Compound & System & Theory & Remark & Result \\
\hline
Zn and Ti co-doped wurtzite GaN (8.33% and 8.33% of cation sites, respectively) & (0001) film, in-plane biaxial strain 0%, a single quasi-random Ga₄₀Zn₄Ti₄N₄₈ configuration & r²SCAN+rVV10 & - & mean in-plane Born effective charge of N (plane normal to c) -2.68 e; average cc component of the Born effective charge tensor of N -2.87 e \\
dissociation step *RuH(PF₂)₂(PF₃)₂ → *RuH(PF₂)(PF₃)₂ + *PF₂ on the (0001) facet of Ru & - & harmonic transition-state theory on r²SCAN+rVV10//rev-vdW-DF2 & the same calculation in rev-vdW-DF2 missed its lab check on barriers; a bond is so stretched that an adsorbate may be little more than its pieces; the saddle has no imaginary mode on a rigid slab; the path may not begin at the reactant's pose & lg(k_fwd/s⁻¹) at 200 °C 10.4; lg(k_fwd/s⁻¹) at 300 °C 10.8; lg(k_fwd/s⁻¹) at 400 °C 11.0 \\
the gas-phase dissociative electron attachment e⁻ + PH3 → PH2⁻ + H & - & ωB97M-V//ωB97X-D3(BJ) & not checked against measurements & 0 K thermochemical limit for the reaction 2.28 eV \\
the product complex of the gas-phase ligand exchange Rh(acac)(cod) + SiH2Cl2 → Rh(cod)Cl + SiH2ClOC(CH3)(CHC(CH3)(O)) & singlet; acac: acetylacetonate, cod: 1,5-cyclooctadiene & ωB97X-D3(BJ) & - & Rh-O internuclear distance for the bond broken in going from reactants to products 3.32 Å; Mayer bond order for the rhodium–oxygen bond that undergoes cleavage in the reaction 0.00; Si-Cl internuclear distance for the bond broken in going from reactants to products 3.33 Å; Mayer bond order for the silicon–chlorine bond that undergoes cleavage in the reaction 0.07; Rh–Cl distance (bond formed in the reaction) 2.36 Å; MBO(Rh–Cl) for the bond formed during the reaction 0.68 \\
gaseous In(OiPr)2 & name: diisopropoxoindium & PBE0-D3(BJ)//ωB97X-D3(BJ) & not checked against measurements; the ion is at best metastable & adiabatic IP 6.89 eV \\
silicon (100)-(2×1) surface with one OH group and one hydrogen atom per dimer and the groups lined up on one side of the row & band of the O-H stretch of hydrogen-bonded OH bonded to Si (one mode per cell) at the reacting site after the step O-H* + Hf(NEtMe)4 → O-Hf(NEtMe)3* + HNEtMe, cell area 1.2 nm² & DFT-PBEsol & not checked against measurements; the product may have lower forms; rough, from few k-points & per-cell infrared absorption intensity summed over x and y in the surface plane 1800 km/mol \\
Si at the Σ3 (110) twist grain boundary in bcc Mo & one solute atom per 0.84 nm² & RPBE & only its sign in r2SCAN was checked against measurements & change in ideal work of separation per segregant atom, Rice-Wang thermodynamic model, segregant at its most favourable site on either fracture surface (negative if embrittling) -0.94 eV \\
wurtzite Al₀.₆₇Sc₀.₃₃N with 2.08% Lu on the cation sublattice & zero external stress, single Al₃₁Sc₁₆LuN₄₈ SQS cell, concerted ferroelectric switching via layered hexagonal geometry & DFT (LDA) & not checked against measurements & barrier height for polarization switching 46.3 meV per formula unit; reaction energy of polarization switching, E_final − E_initial, without dopant rearrangement 3.2 meV per formula unit; ferroelectric polarization P_s along c, half of the total reversal 2P_s 106.6 μC cm⁻² \\
bare W(110) & reaction Mo(NtBu)2(NMe2)2 → Mo(NtBu)2(NMe2)* + NMe2* (Mo(NtBu)2(NMe2)2 = bis(tert-butylimido)bis(dimethylamido)molybdenum) at a full inhibitor layer of butylphosphonic acid (bound by BuPO3H2 → PC4H10O3* + ½ H2; 5.4 per nm²), 1.48 nm² cell, gas at 10 Pa & transition-state theory on optB88-vdW//r²SCAN+rVV10 & not checked against measurements; a surface atom is drawn up, over an unknown barrier; from a constrained structure, not a true saddle; its electronic state is in doubt; the final products' energy is unknown; with estimated vibrations & lg(r_net / s⁻¹) per site, competing pathways excluded, T = 150 °C -125.2; lg(r_net / s⁻¹) per site, competing pathways excluded, T = 250 °C -102.5; lg(r_net / s⁻¹) per site, competing pathways excluded, T = 350 °C -87.1 \\
unsupported 6-cation-layer HfO₂ (110) slab cleaved from the tetragonal P42/nmc phase & planes indexed using lattice constants 3.6, 3.6, 5.2 Å, surface oxygen replaced by NH, 2 on each face of the 26 Å² cell & one-shot HSE06 on r²SCAN+rVV10 orbitals and geometries & not checked against measurements & E(parent bulk) − E(monoclinic P21/c bulk) 155.5 meV per cation \\
gaseous TaMe5 & name: pentamethyltantalum & CCSD(T)//ωB97X-D3(BJ) & not checked against measurements & IE_v 8.99 eV; adiabatic ionization energy (rearranged cation) 7.75 eV; vertical electron affinity EA_v 0.19 eV; AEA 0.52 eV; anion VDE 0.82 eV \\
α-cristobalite SiO2(101) with 4.9 single silanols per nm² & reaction O-H* + Ir(MeCp)(chd) → O-Ir(chd)* + MeCpH (first ligand exchange; chd = 1,3-cyclohexadiene), 1.63 nm² cell & r²SCAN+rVV10 & - & transition-state interatomic distance of the H–C bond made in the reaction 1.15 Å; transition-state interatomic distance of the Ir–O bond made in the reaction 3.40 Å; transition-state interatomic distance of the O–H bond broken in the reaction 1.85 Å; TS bond length r(Ir–C), shortest of 5 bonds broken in the reaction 2.19 Å; length of the longest of 5 scissile Ir–C bonds in the TS geometry 2.40 Å; lower bound on the magnitude of the imaginary frequency at the transition state 81 cm-1 \\